## ThAu₂Hg [Fm-3m]
r2SCAN results
electrons per atom (filled shells, Hg 5d): 9.9
band centre from the Fermi level (filled shells, Hg 5d): -7.66 eV

## La₂AgZn₁₆ [R3m]
r2SCAN results
field gradient Vzz (Ag): -0.86 ×10²¹ V/m²
field gradient's asymmetry (Ag): 0.00

## MnCo5Al6 [Cmmm]
r2SCAN results
nearest neighbours (Co–Al): 2.42 Å
nearest neighbours (Mn–Al): 2.54 Å

## α-Na₂CuP₂O₇
r²SCAN+U results
Curie Weiss temperature: -0.64 K

## Nb₁₂MoSn₃ [Pmmm]
r2SCAN results
interband ε2 (3 eV): 19
interband ε2 (5 eV): 11

## YCo₂Zn₅ [Immm]
r2SCAN results
interband ε2 (3 eV): 10
interband ε2 (5 eV): 7.4

## ZrAgAu2 [Pmmn]
r2SCAN results
bulk modulus: 146 GPa

## Mg₅In [P-62m]
r2SCAN results
plasma frequency: 7.09 eV
rms Fermi velocity: 9.67 ×10⁵ m/s
resistivity times mean free path: 10.3 ×10⁻¹⁶ Ω m²
lowest plasma frequency: 6.78 eV
highest plasma frequency: 7.23 eV
resistivity times mean free path along best axis: 10.2 ×10⁻¹⁶ Ω m²

## BaNiAgP [P4/nmm]
r2SCAN results
absorption of a small sphere in water (400 to 700 nm): 29 μm²/μm³
absorption of a small sphere in water (700 to 1350 nm): 8.3 μm²/μm³

## CuMnGaO₄ [P4₁22]
HSE06 results
theoretical band gap: 0.69 eV

## CaAcReO6 [P312]
HSE06 results
theoretical least direct gap: 3.40 eV
theoretical band gap with spin-orbit coupling: 3.31 eV
theoretical least direct gap with spin-orbit coupling: 3.31 eV

## La2PdAgAs2O2 [P-4m2]
r2SCAN results
electrons per atom (filled shells, Ag 4d): 9.7
band centre from the Fermi level (filled shells, Ag 4d): -5.27 eV
electrons per atom (filled shells, As 4s): 1.7
band centre from the Fermi level (filled shells, As 4s): -11.23 eV
electrons per atom (filled shells, As 4p): 3.8
band centre from the Fermi level (filled shells, As 4p): -3.03 eV

## ordered Ta₂Ga₀.₅Al₀.₅ [P4/mcc]
r2SCAN results
electrons per atom (filled shells, Al 3p): 2.4
band centre from the Fermi level (filled shells, Al 3p): -3.24 eV

## Ta₅Al₃C [P6₃/mcm]
r2SCAN results
permittivity at 633 nm (ε1): 5.2
permittivity at 633 nm (ε2): 24

## Ta₂Pt₉Cu [P4/mmm]
r2SCAN results
colour CIELAB (L*): 82
colour CIELAB (a*): -3
colour CIELAB (b*): 2
colour CIELAB (C*): 4

## Y₄GaGe₃ [Pmm2]
r2SCAN results
interband ε2 (3 eV): 14
interband ε2 (5 eV): 9.2

## BaMgSn [P4/nmm]
r2SCAN results
mean Bader charge (Ba): 1.18 e
mean Bader charge (Mg): 1.41 e
mean Bader charge (Sn): -2.58 e

## La₂Pd₃Ga [Fmmm]
r2SCAN results
interband ε2 (0.5 eV): 73
interband ε2 (0.75 eV): 54
interband ε2 (1 eV): 35
interband ε2 (1.25 eV): 21
interband ε2 (1.5 eV): 17
interband ε2 (2 eV): 11

## LaZnAlGe2 [P3m1]
r2SCAN results
electrons per atom (filled shells, La 5d): 2.1
band centre from the Fermi level (filled shells, La 5d): -2.80 eV
electrons per atom (filled shells, La 4f): 0.2
band centre from the Fermi level (filled shells, La 4f): -1.64 eV
electrons per atom (filled shells, Zn 3d): 10
band centre from the Fermi level (filled shells, Zn 3d): -7.53 eV

## NaAuIn₂ [Cmcm]
r2SCAN results
volume: 23.1 Å³/atom

## SrCo2(HAsO4)(AsO4)(OH)·H2O [P21/c]
r²SCAN+U shifted to the HSE06 gap results
refractive index at long wavelengths: 1.76
electronic permittivity: 3.10
refractive index at 589 nm: 1.78
birefringence at long wavelengths: 0.027
birefringence at 589 nm: 0.029
Abbe number: 47

## Co₂PdTe₄ [Fd-3m]
r2SCAN results
states at Fermi level with spin-orbit coupling: 0.33 per eV per atom

## CuZnCl₃ [C2/m]
HSE06 results
theoretical band gap: 3.29 eV

## Cs₃Pb₂CdCl₉ [P-3m1]
r²SCAN shifted to the HSE06 gap + spin-orbit coupling results
onset of direct absorption at 1 per μm: 3.29 eV
theoretical onset above band gap: 0.21 eV
onset of direct absorption at 10 per μm: 3.43 eV
direct absorption at 589 nm: 0.00 per μm
efficiency of an ideal solar cell 0.5 μm thick by direct absorption: 2.2 %

## CsHgAsS₃ [P2₁/c]
r²SCAN+rVV10 results
electron density of states mass: 0.54 m_e
effective density of conduction states at 300 K: 1e+19 per cm³
distance to the next conduction band: 0.72 eV
hole mass: 3.0 m_e
hole density of states mass: 5.4 m_e
effective density of valence states at 300 K: 3.1e+20 per cm³

## NaBNH5 [Pbca]
r²SCAN+rVV10 results
shear modulus: 7.6 GPa
Young's modulus: 19.7 GPa
Poisson ratio: 0.29
density: 1.24 g/cm³
hydrostatic bulk modulus: 15.9 GPa
universal anisotropy index: 0.42

## Ca3Pb(CO3)4 [R32]
r2SCAN results
field gradient Vzz (Ca): -1.28 ×10²¹ V/m²
field gradient's asymmetry (Ca): 0.14
quadrupole coupling size (Ca): 1.26 MHz
highest NQR line (Ca): 0.270 MHz
field gradient Vzz (Pb): -7.84 ×10²¹ V/m²
field gradient's asymmetry (Pb): 0.00

## Ca2PtGe3 [P6/mmm]
r2SCAN results
resistivity times mean free path along worst axis: 41.4 ×10⁻¹⁶ Ω m²

## titanium(IV) fluoride (TiF₄) [Pnma]
r²SCAN+rVV10 results
mean Bader basin volume (Ti): 6.6 Å³
mean Bader basin volume (F): 14.9 Å³

## NaCuCl₂ [Pnma]
r2SCAN results
formation energy: -1.30 eV/atom

## Nb₂VSb [P4₂/mmc]
r2SCAN results
states at the Fermi level: 0.45 per eV per atom

## CuSi₃P₄ [Fmm2]
r2SCAN results
electrons per atom (filled shells, Cu 3d): 9.7
band centre from the Fermi level (filled shells, Cu 3d): -3.98 eV
electrons per atom (filled shells, Si 3p): 2.5
electrons per atom (filled shells, P 3p): 3.8
band centre from the Fermi level (filled shells, P 3p): -5.36 eV